Simulation summary

When the reaction Ru(PhEt)(chd)* → Ru(chd)* + PhEt* on Ru(0001) (PhEt: ethylbenzene, chd: 1,3-cyclohexadiene) is calculated with harmonic transition-state theory on RPBE//rev-vdW-DF2 (remark: the path may rise further; only an estimate, as no saddle converged), the log10 of the reverse rate constant in s⁻¹ at 300 °C, per site at unit coverages is -19.2 and the reactive sticking coefficient at 300 °C (log10) is -21.7.
We ran harmonic transition-state theory on RPBE//rev-vdW-DF2 on the reaction CuI* → Cu* + I* on Al-terminated θ-CuAl2(001) precovered with 10.9 Al per nm² (A = 1.46 nm²) (remark: the saddle has no imaginary mode on a rigid slab) and found that its log10 of the reverse rate constant in s⁻¹ at 300 °C, per site at unit coverages is 7.9 and its reactive sticking coefficient at 300 °C (log10) is 0.0.
When the reaction N(CH3)2* → CH3NCH2* + H* on Si-terminated tetragonal WSi2(112) is calculated with harmonic transition-state theory on RPBE//rev-vdW-DF2 (remark: the surface itself rearranges), the log10 of the reverse rate constant in s⁻¹ at 300 °C, per site at unit coverages is 5.5.
When the Langmuir–Hinshelwood step MoF6* + B* → MoF5* + BF* on the (110) surface of Mo precovered with 23.2 B per nm² (A = 1.12 nm²) is calculated with harmonic transition-state theory on r2SCAN+rVV10//rev-vdW-DF2 (remark: the same calculation in rev-vdW-DF2 missed its lab check on clean surfaces' barriers; a ligand has nearly left the adsorbed molecule; only an estimate, as no saddle converged), the log10 of the reverse rate constant in s⁻¹ at 300 °C, per site at unit coverages is -4.3.
When the surface step NiCl2* + SiH3* → NiCl* + SiH3Cl* on the Ni/Si-terminated (111) face of NiSi is calculated with harmonic transition-state theory on r2SCAN+rVV10//rev-vdW-DF2 (remark: the same calculation in rev-vdW-DF2 missed its lab check on barriers; further bonds break past the saddle), the log10 of the reverse rate constant in s⁻¹ at 300 °C, per site at unit coverages is 13.1.
We ran harmonic transition-state theory on rev-vdW-DF2 on the Rh(111) surface reaction step Al(CH3)3(s) + RhCl(CO)2(s) → Al(CH3)3Cl(s) + Rh(CO)2(s), with (s) denoting an adsorbed surface species (remark: this method missed its lab check on barriers; a pose with a barely broken bond is lower; only an estimate, as no saddle converged) and found that its log10 of the reverse rate constant in s⁻¹ at 300 °C, per site at unit coverages is 13.1.
When the elementary step SiBrI* + * → SiI* + Br* on NbSi2(10-12) with Si termination is calculated with harmonic transition-state theory on r2SCAN+rVV10//rev-vdW-DF2 (remark: the same calculation in rev-vdW-DF2 missed its lab check on barriers; a pose with a barely broken bond is lower), the log10 of the reverse rate constant in s⁻¹ at 300 °C, per site at unit coverages is 2.1.
When formation of HCl* and OH* from H2O* and Cl* on Ni-terminated δ-Ni2Si(100), axes chosen so that b < a < c is calculated with harmonic transition-state theory on rev-vdW-DF2 (remark: this method missed its lab check on barriers), the log10 of the reverse rate constant in s⁻¹ at 300 °C, per site at unit coverages is 13.1.
When bond scission in SiCl3N(CH3)2* giving N(CH3)2* and SiCl3* on C49-TiSi2(021) terminated by Si atoms (lattice constants a < c < b) is calculated with harmonic transition-state theory on RPBE//rev-vdW-DF2 (remark: only an estimate, as no saddle converged), the log10 of the reverse rate constant in s⁻¹ at 300 °C, per site at unit coverages is -6.0 and the reactive sticking coefficient at 300 °C (log10) is -24.4.
When the Ir(111) surface reaction step Zn(C2H5)(s) + IrCl3(s) → Zn(C2H5)Cl(s) + IrCl2(s), with (s) denoting an adsorbed surface species is calculated with harmonic transition-state theory on optB88-vdW//rev-vdW-DF2 (remark: the same calculation in rev-vdW-DF2 missed its lab check on barriers; a bond is so stretched that an adsorbate may be little more than its pieces), the log10 of the reverse rate constant in s⁻¹ at 300 °C, per site at unit coverages is 5.2.
We ran harmonic transition-state theory on r2SCAN+rVV10//rev-vdW-DF2 on the reaction O2* → 2 O* on Mo/N-terminated β-Mo2N(001) (remark: the same calculation in rev-vdW-DF2 missed its lab check on barriers; it probably has a faster way to split; no saddle, as the path falls straight to the products; a reactant or product has no intact minimum) and found that its log10 of the reverse rate constant in s⁻¹ at 300 °C, per site at unit coverages is -20.2.
We ran harmonic transition-state theory on optB88-vdW//rev-vdW-DF2 on *SiClI3 → *SiI3 + *Cl on the Co/Si-terminated CoSi(100) facet (remark: the same calculation in rev-vdW-DF2 missed its lab check on barriers) and found that its log10 of the reverse rate constant in s⁻¹ at 300 °C, per site at unit coverages is 1.8 and its reactive sticking coefficient at 300 °C (log10) is 0.0.
When the reaction Al(Me-amd)I2* → AlI2* + Me-amd* on Al/Ir-terminated IrAl(110) (Me-amd: N,N'-dimethylacetamidinate) is calculated with harmonic transition-state theory on rev-vdW-DF2 (remark: this method missed its lab check on barriers), the log10 of the reverse rate constant in s⁻¹ at 300 °C, per site at unit coverages is 11.9 and the reactive sticking coefficient at 300 °C (log10) is 0.0.
When Si2H6* → 2 SiH3* on the Si-terminated PtSi(011) surface (b < a < c) is calculated with harmonic transition-state theory on RPBE//rev-vdW-DF2, the log10 of the reverse rate constant in s⁻¹ at 300 °C, per site at unit coverages is -6.8 and the reactive sticking coefficient at 300 °C (log10) is -11.3.
When the reaction Al(CH3)2Br* → Al(CH3)2* + Br* on Al-terminated γ-TiAl(110) is calculated with harmonic transition-state theory on RPBE//rev-vdW-DF2 (remark: a lower minimum than the products' lies just after the saddle), the log10 of the reverse rate constant in s⁻¹ at 300 °C, per site at unit coverages is 12.3.
When the elementary step SiF3I* + * → SiF2I* + F* on CoSi2(111) with Si termination is calculated with harmonic transition-state theory on RPBE//rev-vdW-DF2 (remark: a lower path, on which other bonds change too, may exist), the log10 of the reverse rate constant in s⁻¹ at 300 °C, per site at unit coverages is -1.1 and the reactive sticking coefficient at 300 °C (log10) is -17.4.